Compound & Case & Method & Remark & Result \\
\hline
(CH3)2NNH2 on NH/Mo(110) at a precoverage of 10.7 NH/nm² & A = 1.12 nm² & rev-vdW-DF2 & this method missed its lab check on clean surfaces; it binds differently on the clean surface & ΔE$_{ads}$ relative to the clean surface (positive = weaker adsorption) 1.15 eV \\
bare RuAl(110) & ordered monolayer of the thiol C6H5F9S (R-SH → RS* + ½ H2, R = 1H,1H,2H,2H-perfluorohexyl) & optB88-vdW on rev-vdW-DF2 geometries & this kind of calculation missed its lab check; r2SCAN+rVV10's magnetism here may be an artefact & grafting density giving the lowest per-molecule energy (of 2.28, 2.66 and 3.19) 3.19 molecules/nm² \\
reaction Ru(CH2CHCHCH2)(PhEt)* → Ru(CH2CHCHCH2)* + PhEt* on Ru(0001) precovered with 1.3 PhEt per nm² & 1.59 nm² cell, PhEt: ethylbenzene & optB88-vdW//rev-vdW-DF2 & the same calculation in rev-vdW-DF2 missed its lab check on clean surfaces' barriers; an adsorbate's ring lies on the surface, and has nearly left its metal; an earlier saddle may be higher & reaction barrier measured from the adsorbed reactant 0.05 eV \\
α-cristobalite SiO$_2$(101) slab bearing 4.9 single silanols (≡Si-OH) per square nanometer of surface & band of the O-H stretch of OH bonded to Si (one mode per cell) at the reacting site after the step O-HfI3* + H2S → O-HfI2(SH)* + HI (earlier: HfI4 binds at O-H and loses I as HI), 1.6 nm² per periodic cell & r²SCAN+rVV10 & the product may have lower forms & mean internuclear distance r of the bonds taking part in the stretch 0.962 Å; Cartesian force constant of the bonded pair projected onto the bond axis 49.8 eV/Å² \\
ordinary Si-O bond near the interface of Al$_2$O$_3$ with 4H-SiC(0001) & 0.0 Å into the amorphous Al2O3 from interface 1, the Si face, (0001), of 4H-SiC against Al2O3, total charge 0, reaction: Si-O + H2 → Si-H + H-O & r²SCAN+rVV10 & one path at one site in one model; not checked against measurements & E$_{IS}$ relative to neutral site + H$_2$(g) 0.48 eV; E$_{TS}$ − E(site⁰) − E(H$_2$, gas) 2.91 eV; FS energy referenced to the separated reactants, neutral site and gas-phase H$_2$ 1.75 eV \\
protonolysis reaction Si(CH$_3$)$_3$(OCH$_3$)(g) + CH$_3$OH(g) → Si(CH$_3$)$_2$(OCH$_3$)$_2$(g) + CH$_4$(g) & - & ωB97X-D3(BJ) & - & entropy of activation at 298 K with respect to the free reactants (singlet channel, 1 bar standard state) -178.2 J/(mol K); ΔZPE‡ (singlet, relative to separated reactants) -1.7 kJ/mol \\
the reaction Co(CO)3(NO)* → Co(CO)3* + NO* on Co/Si-terminated CoSi(100) precovered with 3.4 CO per nm² & 1.17 nm² cell & harmonic transition-state theory on RPBE//rev-vdW-DF2 & an adsorbed state may be short-lived; it may split as it lands; the barrier may be too high, as the path starts above the reactants' lowest state; may be too fast, as any rise to the separated fragments isn't counted & log10 of the rate constant of the forward reaction in s⁻¹ at 200 °C 7.9; log10 of the rate constant of the forward reaction in s⁻¹ at 300 °C 8.8; log10 of the rate constant of the forward reaction in s⁻¹ at 400 °C 9.4 \\
hydroxylated anatase TiO$_2$(001) with 4.7 terminal OH/nm² & reaction O-Ti(OiPr)3* → O-TiH(OiPr)2* + Me2C=O (β-hydride elimination; following O-H* + Ti(OiPr)4 → O-Ti(OiPr)3* + iPrOH; the grafted Ti is bonded to one O and one OH of the surface), in-plane supercell area 1.28 nm² & HSE06-D3(BJ)//r²SCAN+rVV10 & not checked against measurements & reaction energy including product desorption 2.63 eV; reaction energy to the separated products at the best site found 2.17 eV; energy of reaction to the adsorbed products (desorption not included) 2.02 eV; E$_{des}$ (product) 0.61 eV \\
bare NiSi(010), in the setting Pnma, whose b is the shortest axis & Ti atom (in I2Ti; bonded to 2 I, and to 3 Si and 3 Ni of the surface) of reacted TiI4 (split into I2Ti (on Ni and Si), I (on Si) and I (on Ni)), coverage 0.89 per nm² & r²SCAN+rVV10 & the thin slab distorts; the surface is metastable, as it has a lower form; other products may be lower & z − z(top heavy atom of the adsorbate-free surface) 1.1 Å \\
a 6-atom Ni cluster on bare wurtzite ZnO(10-10) & lowest form found, unreacted with the surface & DFT (PBEsol) & the same calculation in r2SCAN+rVV10 missed its lab check; the intact adatom is only metastable & energy gain per atom on clustering of isolated adatoms (positive if clustering is favourable) 1.06 eV; E$_{detach}$ (one atom to an isolated adatom) 1.24 eV \\
reaction Hf(CH3O)(MeCp)2(CH3)* → Hf(MeCp)2(CH3)* + CH3O* on Hf/N-terminated HfN(100) & - & harmonic transition-state theory on r²SCAN+rVV10//rev-vdW-DF2 & the same calculation in rev-vdW-DF2 missed its lab check on barriers & log10 of the rate constant of the forward reaction in s⁻¹ at 200 °C 0.7; log10 of the rate constant of the forward reaction in s⁻¹ at 300 °C 2.7; log10 of the rate constant of the forward reaction in s⁻¹ at 400 °C 4.0; 300 °C reverse rate constant per site at unit coverages, log10(k/s⁻¹) 3.9; log10 of the reactive sticking coefficient at 300 °C 0.0 \\
Pt(111)/m-HfO$_2$(010)/Pt(111) MIM stack & F on O's site (2.4 Å into the monoclinic HfO2(010) from the electrode's outer plane; nearest its centre are F at 0.0 Å, Hf at 2.1 Å and Hf at 2.3 Å) in a stack & PBEsol on r²SCAN geometries & atoms' shifts narrowly missed their lab check; one small model of the interface & defect-induced O 1s XPS binding energy shift in the initial-state approximation for the one atom of the lower-valued of 2 types located 3.6 Å from the center of the defect 0.05 eV; defect-induced O 1s core-level binding energy shift (initial-state approximation, single atom at 3.6 Å from the defect centre, higher-valued of 2 groups there) 0.13 eV; defect-induced initial-state ΔE$_B$(Hf 4f) for one atom at a distance of 3.6 Å from the defect center 0.10 eV \\